Ca2MnN3 [P-1], (001) surface, slab thickness = 5.8 Å by PBEsol+DMFT => largest lasting moment of a d shell in the paramagnet 0.834 μB, largest instantaneous moment of a d shell 1.919 μB
Ca4Ag2AuBi [R-3m] by PBEsol (remark: doubtful: the cell and its end members may not have kept one structure) => energy of mixing from Ca4Ag3Bi and Ca4Au3Bi in the R-3m structure -5.816 meV/atom
InGa5Sb6 [R3], neutral In_Ga (site 2 of 3), 24-atom host supercell, chemical potentials taken from the elemental phases by r2SCAN => formation energy 0.12 eV
Sc5In3N8 [Cmmm], neutral Vac_N (next to 1 In and 5 Sc), 32-atom host supercell, chemical potentials taken from the elemental phases by HSE06 (remark: doubtful: it includes the strain energy of another functional's geometry) => formation energy 3.56 eV
Zr2Ta3Ir [P63/mmc], neutral Vac_Ta, 36-site supercell by HISS => density of states within about 0.4 eV of the Fermi level 0.511 states/eV per atom
NbWMo4 [Cmm2], (010) surface, slab thickness = 6.7 Å by HSE12s+SOC (remark: doubtful: it includes the strain energy of another functional's geometry) => surface energy 3.38 J/m2
Ge8S3Se4Te [Pm], neutral Se_S (site 3 of 3), 32-atom host supercell, chemical potentials taken from the elemental phases by HSE06 (remark: doubtful: it includes the strain energy of another functional's geometry) => formation energy 0.05 eV
BaRuAs [P4/nmm] by r²SCAN+SOC => volume 29.2 Å³/atom